Calculated properties

We ran DFT-HSE06 on orthorhombic GaInW2O8 (Imm2) (at 1.5 GPa) and found that its density of electronic states g(E) within roughly 0.4 eV on either side of the Fermi level is 0.300 states/eV per atom.

When tetragonal RhPt5Zr4Y2 (I4/mmm) is calculated with DFT-r2SCAN, the density of electronic states g(E) within roughly 0.4 eV on either side of the Fermi level is 0.727 states/eV per atom, the VRH shear modulus G is 35.84 GPa, the Young's modulus (Voigt–Reuss–Hill average) is 99.04 GPa, the maximum zone-centre phonon frequency ω_max of the modelled cell is 204.8 cm-1, the Poisson's ratio (Hill) is 0.382 and the isotropic aggregate VP is 4.041 km/s.

We ran vdW-DF3-opt2 on hexagonal Al3ZnY2 (P6_3/mmc) and found that its density of electronic states g(E) within roughly 0.4 eV on either side of the Fermi level is 0.632 states/eV per atom.

We ran DFT-r2SCAN on monoclinic Ni2TiHfSi8 (P2/m) and found that its density of electronic states g(E) within roughly 0.4 eV on either side of the Fermi level is 0.334 states/eV per atom, its maximum zone-centre phonon frequency ω_max of the modelled cell is 451.8 cm-1 and its TiNiSi4–HfNiSi4 mixing energy (R-3m endmembers as reference) is 6.228 meV per atom.

When orthorhombic Cu3SrS2O2 (Amm2) is calculated with WC (remark: doubtful: it relaxed to a cell whose proportions differ from the given one's by over 8%), the density of electronic states g(E) within roughly 0.4 eV on either side of the Fermi level is 0.244 states/eV per atom and the maximum zone-centre phonon frequency ω_max of the modelled cell is 455.4 cm-1.

When cubic W2PbBaO6 (Fm-3m) is calculated with DFT-HSE06, the density of electronic states g(E) within roughly 0.4 eV on either side of the Fermi level is 0.294 states/eV per atom, the VRH shear modulus G is 62.55 GPa, the Young's modulus (Voigt–Reuss–Hill average) is 171.2 GPa, the maximum zone-centre phonon frequency ω_max of the modelled cell is 625.7 cm-1, the Poisson's ratio (Hill) is 0.369 and the isotropic aggregate VP is 5.372 km/s.

We ran OFR2 on tetragonal VZr2C3 (P4/mmm) (same cell size and shape as Ta2VC3) and found that its density of electronic states g(E) within roughly 0.4 eV on either side of the Fermi level is 0.343 states/eV per atom.

We ran BEEF-vdW on monoclinic In2AlMgSr2 (Cm) and found that its density of electronic states g(E) within roughly 0.4 eV on either side of the Fermi level is 0.454 states/eV per atom.

When tetragonal Ru3Nb2Ti (P4/mmm) is calculated with HSE12s, the density of electronic states g(E) within roughly 0.4 eV on either side of the Fermi level is 0.708 states/eV per atom.

When trigonal Co2BaO6 (P-31m) is calculated with DFT-r2SCAN, the density of electronic states g(E) within roughly 0.4 eV on either side of the Fermi level is 0.380 states/eV per atom, the spin polarization near the Fermi level is -97.81 %, the maximum zone-centre phonon frequency ω_max of the modelled cell is 681.7 cm-1 and the largest on-site spin moment is 1.116 Bohr magnetons.

When tetragonal Cd4PtCu (P4/mmm) is calculated with r²SCAN-L, the density of electronic states g(E) within roughly 0.4 eV on either side of the Fermi level is 0.397 states/eV per atom.

We ran SCAN+rVV10 on hexagonal WVN2 (P-62m) and found that its density of electronic states g(E) within roughly 0.4 eV on either side of the Fermi level is 0.489 states/eV per atom.

When rhombohedral elemental antimony (R-3m) is calculated with DFT-r2SCAN (remark: doubtful), the density of electronic states g(E) within roughly 0.4 eV on either side of the Fermi level is 0.131 states/eV per atom.

When monoclinic Nb2Sc5O12 (C2/m) (-1.5% (100) biaxial strain) is calculated with DFT-HSE06, the density of electronic states g(E) within roughly 0.4 eV on either side of the Fermi level is 0.045 states/eV per atom, the strain energy per atom is 4.544 meV per atom and the mean in-plane stress (negative in compression) is -4.419 GPa.

We ran WC on orthorhombic InAl2GaP2Bi2 (Amm2) and found that its density of electronic states g(E) within roughly 0.4 eV on either side of the Fermi level is 0.096 states/eV per atom.

When cubic AlFe2Si (Fm-3m) is calculated with DFT-HSE06, the density of electronic states g(E) within roughly 0.4 eV on either side of the Fermi level is 0.326 states/eV per atom and the maximum zone-centre phonon frequency ω_max of the modelled cell is 407.1 cm-1.

We ran MS-PBEl on rhombohedral W3Mn3Si2 (R32) and found that its density of electronic states g(E) within roughly 0.4 eV on either side of the Fermi level is 0.784 states/eV per atom and its Mn3Si–W3Si mixing energy (Pm-3n endmembers as reference) is 9.735 meV per atom.

We ran r²SCAN+SOC on TaV3Pt4 (I4/mmm) and found that its density of electronic states g(E) within roughly 0.4 eV on either side of the Fermi level is 0.720 states/eV per atom and its VPt–TaPt mixing energy (P4/mmm endmembers as reference) is 5.323 meV per atom.

We ran r²SCAN+rVV10 on rhombohedral tantalum disulphide (R-3m) and found that its density of electronic states g(E) within roughly 0.4 eV on either side of the Fermi level is 0.457 states/eV per atom and its maximum zone-centre phonon frequency ω_max of the modelled cell is 381.0 cm-1.

We ran vdW-DF2 on orthorhombic InAl2Y6Ag3 (Immm) and found that its density of electronic states g(E) within roughly 0.4 eV on either side of the Fermi level is 0.810 states/eV per atom.

When InGa2PSb2 (Cm) is calculated with DFT-HSE06, the density of electronic states g(E) within roughly 0.4 eV on either side of the Fermi level is 0.052 states/eV per atom.

We ran DFT-HSE06 on YRh2Ga2 (Fmmm) and found that its density of electronic states g(E) within roughly 0.4 eV on either side of the Fermi level is 0.384 states/eV per atom.

We ran HISS on orthorhombic Pd4ZrHf (Cmmm) and found that its density of electronic states g(E) within roughly 0.4 eV on either side of the Fermi level is 0.404 states/eV per atom and its HfPd2–ZrPd2 mixing energy (I4/mmm endmembers as reference) is -0.216 meV per atom.

When rhombohedral Pt3MgSe8 (R-3m) is calculated with rVV10, the density of electronic states g(E) within roughly 0.4 eV on either side of the Fermi level is 0.496 states/eV per atom, the second-order elastic constant C11 is 98.45 GPa, the second-order elastic constant C12 is 43.33 GPa, the second-order elastic constant C13 is 24.07 GPa, the second-order elastic constant C33 is 69.95 GPa and the second-order elastic constant C44 is -4.50 GPa.